Simulation summary

Formula  Space group  Theory  Remark  net magnetization [μB/atom]
Tl2Mo4O13  P63  r2SCANh  -  0.00
GeSiS4  I-4  DFT-r2SCAN  -  0.00
Li16Al4SiTe12  I23  DFT-HSE06  -  0.00
Ba3Pd2S  P63/mmc  DFT-r2SCAN  -  0.00
Cr3Os7C2  P-6m2  DFT-r2SCAN  -  0.00
Ni2FeO4  Fd-3m  DFT-r2SCAN  -  0.29
Sr3Ga2O6  I4/mmm  DFT-r2SCAN  -  0.00
Zr3N2  R-3m  DFT-PBEsol  -  0.00
CsMoBr4  R3m  DFT-r2SCAN  -  0.00
Y11AlF36  P1  DFT-r2SCAN  -  0.00
MnFe3GeSi3  R3  DFT-r2SCAN  -  0.00
CaPrCo4P4  P4/mmm  DFT-r2SCAN  4f moments left out  0.32